| crystal | symmetry | case | method | surface energy σ [J/m^2] |
|---|---|---|---|---|
| (1 0 0)-oriented tetragonal EuRh2Ge2 surface | I4/mmm, no. 139 | slab thickness = 4.1 Å | r2SCAN meta-GGA | 1.49 |
| (1 0 0)-oriented monoclinic CdSbSe2I surface | C2/m, no. 12 | slab thickness = 13.5 Å | r2SCAN meta-GGA | 0.19 |